Computed values

| Compound | Symmetry | Theory | Formation energy [eV/atom] |
|---|---|---|---|
| Pd12SnBi3 | P4/mmm | DFT (r2SCAN) | -0.28 |